## Pd2SeS3 in Pc, +0.8% biaxial strain in the (001) plane
TPSS results
average DOS within approximately ±0.4 eV of the Fermi level: 0.163 states/eV per atom

## Ta4OSe7 in No. 156
PBE+D3(BJ) results
remark: doubtful
average DOS within approximately ±0.4 eV of the Fermi level: 0.651 states/eV per atom

## MoSi7C8 in R3m
GGA-PBEsol results
average DOS within approximately ±0.4 eV of the Fermi level: 0.121 states/eV per atom

## Ta7Fe6 in No. 166
r²SCAN results
average DOS within approximately ±0.4 eV of the Fermi level: 0.835 states/eV per atom
spin polarisation near the Fermi level: 4.01 %
largest local magnetic moment (spin contribution): 1.909 μ_B

## Sr3Ru2O7 in No. 139, uniaxial [110] strain of -1.5%
GGA-PBEsol results
average DOS within approximately ±0.4 eV of the Fermi level: 0.559 states/eV per atom
spin polarisation near the Fermi level: -0.13 %
axial stress under uniaxial loading (tensile positive): -0.524 GPa

## W2MoReS8 in Pmm2, on the lattice of W2MoReSe8
rev-vdW-DF2 results
average DOS within approximately ±0.4 eV of the Fermi level: 0.282 states/eV per atom

## LiNbP3O10H in No. 5
GGA-PBE results
remark: doubtful
average DOS within approximately ±0.4 eV of the Fermi level: 0.445 states/eV per atom

## Pt4Ni4Ge3Sn5 in No. 6
GGA-PBEsol results
average DOS within approximately ±0.4 eV of the Fermi level: 0.441 states/eV per atom